Computed values

r2SCAN+rVV10 run on β-Si3N4(0001) with 6.0 NH2 and 6.0 NH per nm², etch step (*N)2(*NH)Hf(NH2) + HCl(g) → (*N)2(*NH)HfCl + NH3(g) (HCl replacing NH2; Hf in place of the reacting Si atom; the site also has a dative bond to *NH), 1.50 nm² cell (remark: the saddle covers only a later part of the step; the saddle may be that of another motion) finished: Hf-Cl distance at the transition state (a bond that the reaction forms) = 2.49 Å, N-H distance at the transition state (a bond that the reaction forms) = 1.02 Å, Cl-H distance at the transition state (a bond that the reaction breaks) = 2.29 Å, Hf-N distance at the transition state (a bond that the reaction breaks) = 3.60 Å